Al4PAs3 [R3m] by GW (G₀W₀@PBE) -> calculated electronic band gap 2.10 eV
La₂Pd₃IrGa₄ [P4mm] by AM05 -> calculated electronic band gap 0.00 eV
Pb₃ZrTi₂O₉ [P4mm], (001) biaxial strain, ε = +1.5% by DFT (PBE) -> calculated electronic band gap 1.80 eV
GePS₃ [Pc] by r²SCAN+rVV10 -> calculated electronic band gap 2.35 eV
TiPtSi [Pnma], (010) biaxial strain, ε = +2% by DFT (PBEsol) -> calculated electronic band gap 0.00 eV
WMoS₂Te₂ [P-6m2], P = 4 GPa by r²SCAN+rVV10 (remark: doubtful: the gap is so narrow that the bands may be crossed or inverted) -> calculated electronic band gap 0.04 eV
KBr [Pm-3m], on the lattice of TlBr by r2SCAN meta-GGA -> calculated electronic band gap 4.72 eV [experiment: unstrained KBr (NaCl structure, Fm-3m): band gap = 7.5 eV (approximate value)]
CuGaBr₄, 2D sheet by DFT (PBE) -> calculated electronic band gap 0.42 eV